1. tetragonal AgBF₅ (No. 85), O-on-F substitution (2-fold site), dopant: O, 2.5%: r2SCAN-L density of states within about 0.4 eV of the Fermi level 0.223 states/eV per atom
2. rhombohedral LaPdCuGa (No. 160): HSE06 computed band gap 0.00 eV
3. Pd4Au4Ag, (100) film, about 8 Å thick (on the ordered crystal's own axes), with Cu for the outermost Au: HSE06 work function 4.76 eV
4. cubic Ta₁₂Sn₃Au (No. 202): HSE06 density of states within about 0.4 eV of the Fermi level 0.808 states/eV per atom, energy of mixing from Ta3Sn and Ta3Au in the Pm-3n structure 19.65 meV/atom
5. PdAu₈, (110)-oriented slab, ~12 Å thick ({100} of the parent cubic lattice): r²SCAN computed band gap 0.00 eV
6. monoclinic Cd₃PI₃ (No. 6), Si-on-P substitution, 1-in-4 replacement: r²SCAN net spin moment of the cell 1 μB, largest spin moment on one atom 0.239 μB
7. (100)-oriented tetragonal Mn₂CoNi surface (No. 119), 7.0 Å thick layer: PBEsol (remark: doubtful) density of states within about 0.2 eV of the Fermi level 1.265 states/eV per atom, spin polarisation near the Fermi level 19.45 %, largest spin moment on one atom 3.388 μB
8. Co6Mg3Al2Si (Immm): r²SCAN formation energy -0.15 eV per atom
9. monoclinic Y₂Se₃ (No. 12), neutral Se-site vacancy (site 1 of 2), Y-rich limit, 30-atom supercell: r2SCAN+D3(BJ)-ATM (remark: doubtful: it includes the strain energy of another functional's geometry) formation energy 1.06 eV
10. BaSrPt (P3m1), (11-20) surface, 6.6 Å film: r²SCAN computed band gap 0.00 eV
11. ThCrS3 (Pnma), (100) surface, 3.5 Å film: HSE06 (remark: not the ground state) largest spin moment on one atom 3.516 μB
12. orthorhombic PbCd₃SSe₃ (No. 25), Sb-on-Pb substitution, 1-in-4 replacement: TASK net spin moment of the cell 0.988 μB, largest spin moment on one atom 0.341 μB